With TASK, we obtain for an O vacancy near the interface of amorphous HfO2 on monolayer WS2 (5.1 Å deep in the a-HfO2 layer measured from interface 2, bonded to 3 Hf) (remark: one site in one model; one charge is only metastable; the same calculation in HSE06 missed its lab check) a trap level Et(+1/0) measured from EV of the WS2 monolayer of 2.43 eV.